First-principles data

the reaction Hf(CH3)Cp2* → HfCp2* + CH3* on Si-terminated HfSi(210) (axes b < c < a)
functional: rev-vdW-DF2
length of the breaking Hf-C bond in the transition state: 3.81 Å
ν$_{imag}$ of the transition state (magnitude, slab frozen): 42 cm-1
net atomic Bader charges summed over the adsorbate in the transition state: -0.16 e
ZPE correction to the forward barrier: -0.02 eV

Hf(C5H5)(N(CH$_{3}$)$_{2}$)2* decomposition to Hf(N(CH$_{3}$)$_{2}$)2* and C5H5* on the Hf/N-terminated HfN(100) slab
functional: rev-vdW-DF2
remark: the barrier may be too low, as DFT didn't follow the whole path; a much lower path may exist; DFT didn't follow the whole path
length of the breaking Hf-C bond in the transition state: 3.22 Å
ν$_{imag}$ of the transition state (magnitude, slab frozen): 41 cm-1
net atomic Bader charges summed over the adsorbate in the transition state: -0.90 e
ZPE correction to the forward barrier: -0.13 eV